First-principles data

a-InGaZnO4, O atom (bonded to 3 In and 1 Ga; to 2 In and 1 Ga without the defect; 3.71 Å from the defect) at an O vacancy holding two H (charge 0; as one H on metal and a hydroxyl; the missing O was bonded to 3 In; nearest metals In at 2.0 Å, In at 2.1 Å, In at 2.3 Å, Zn at 3.0 Å and Zn at 3.2 Å)
functional: HSE06 on r2SCAN geometries
remark: such values missed their lab check; a learned potential made the glass; it may ionize in a larger cell; includes a lasting rearrangement of the glass
C_Q(¹⁷O): -3.78 MHz